Simulation summary

r²SCAN+D3(BJ) predicts that Ga4In4SSe7 (P3m1) (-1.5% biaxial strain in the (0001) plane) has a CBM effective mass of 0.17 m0. DFT (LDA) predicts that O4SiTi (P-6m2) (+1% uniaxial strain along [1-100]) (remark: doubtful) has a CBM effective mass of 6.03 m0. GFN1-xTB (tight binding) predicts that willemite-II Si3N4 (I-43d) (+1.5% uniaxial strain along [111], other dimensions held) has a CBM effective mass of 0.78 m0. When Si3N4 (amorphous) is measured, the electron mass is 0.5 m_e (film, approximate value). GFN1-xTB (tight binding) predicts that 27R-CSi (R3m) has a CBM effective mass of 0.57 m0. In experiments on CSi (phase not stated), the electron mass is 0.6 m_e.